Computed values

We ran r2SCAN+rVV10 on orthorhombic Ga₃AlNP₃ [Pmm2] and found that its hole eff. mass (directional harmonic avg.) is 0.262 m0.